Calculated properties

crystal & space group & system & functional & remark & result \\
\hline
β-Ga$_2$O$_3$ & - & defect pair of a vacancy on the Ga sublattice and a substitutional F impurity at the O site, on the Ga site with 4 O neighbours at a mean 1.84 Å and the O site with 3 Ga neighbours at a mean 1.91 Å, net spin 3 μB at charge +1 and 2 μB at charge 0, in a metastable form at charge 0 & r²SCAN & the spin is unsure; from an extrapolated curve; such barriers missed their lab check, and real ones can be far lower & Marcus capture barrier (electron capture at charge +1) 0.86 eV \\
4H-CSi & - & defect pair of a C self-interstitial and a substitutional P impurity at the C site, on the hexagonal site of C, net spin 0 μB at charge +3 and 1 μB at charge +2, in a metastable form at charge +2 & HISS & it has rearranged away from the named sites; the pair isn't bound at some charges; such barriers missed their lab check, and real ones can be far lower & Marcus capture barrier (electron capture at charge +3) 0.23 eV; classical capture barrier from the configuration-coordinate curves (hole capture at charge +2) 0.45 eV; Marcus capture barrier (hole capture at charge +2) 0.50 eV \\
baddeleyite-type HfO$_2$ & - & defect pair of a substitutional Al impurity at the Hf site and a substitutional Al impurity at the Hf site, net spin 1 μB at charge -1 and 0 μB at charge -2, in a metastable form at charge -2 & HSE & one charge is never the lowest (negative U); one vibration describes it poorly; from an extrapolated curve; such barriers missed their lab check, and real ones can be far lower & Marcus capture barrier (electron capture at charge -1) 1.33 eV \\
rutile TiO2 & P42/mnm & Cr on Ti's site, net spin 0 μB at charge +2 and 1 μB at charge +1 & HISS & a lower electronic state was found; depends on the cell's size; such barriers missed their lab check, and real ones can be far lower & Marcus capture barrier (electron capture at charge +2) 1.12 eV \\
α-quartz O$_2$Si & - & defect pair of interstitial K and a substitutional C impurity at the O site, net spin 1 μB at charge +2 and 2 μB at charge +1, in a metastable form at charge +1 & HSE & it has rearranged away from the named sites; a lower electronic state was found; the carrier changes its orbital on the way; one vibration describes it poorly; such barriers missed their lab check, and real ones can be far lower & Marcus capture barrier (electron capture at charge +2) 0.50 eV; classical capture barrier from the configuration-coordinate curves (hole capture at charge +1) 0.13 eV; Marcus capture barrier (hole capture at charge +1) 0.21 eV \\
cubic In$_2$O$_3$ & - & substitutional Te impurity at the O site, net spin 0 μB at charge +2 and 1 μB at charge +1 & DD-r2SCAN & one charge is never the lowest (negative U); the host also self-traps holes; from an extrapolated curve; such barriers missed their lab check, and real ones can be far lower & Marcus capture barrier (hole capture at charge +1) 0.47 eV \\
HfO$_4$Zr & Pc, monoclinic & zirconium–oxygen divacancy, on the O site with 1 Hf + 2 Zr neighbours at a mean 2.11 Å, net spin 1 μB at charge -1 and 0 μB at charge -2 & DD-r2SCAN & one charge is never the lowest (negative U); the carrier changes its orbital on the way; the host also self-traps holes; such barriers missed their lab check, and real ones can be far lower & Marcus capture barrier (hole capture at charge -2) 0.02 eV \\